Computed values

| Formula | Symmetry | Functional | Result | experiment |
|---|---|---|---|---|
| Ni2MnAl | Fm-3m | r²SCAN+rVV10 | density ρ 6.97 g/cc; ΔE vs. competing phases -15 meV per atom; atomisation energy per atom 4.75 eV/atom; density of states at the Fermi level 0.76 per eV per atom | - |
| L-SbOF | - | r²SCAN+rVV10 | density ρ 5.38 g/cc; ΔE vs. competing phases -9 meV per atom; atomisation energy per atom 4.12 eV/atom | - |
| BiCu3S3 | P2_12_12_1 | r²SCAN | density ρ 6.12 g/cc; ΔE vs. competing phases 12 meV per atom; atomisation energy per atom 3.55 eV/atom | density = 6.19 g/cm³ (wittichenite, synthetic) |
| NbWS4 | Pmmn | rev-vdW-DF2 | density ρ 6.00 g/cc; ΔE vs. competing phases 9 meV per atom; density of states at the Fermi level 0.43 per eV per atom | - |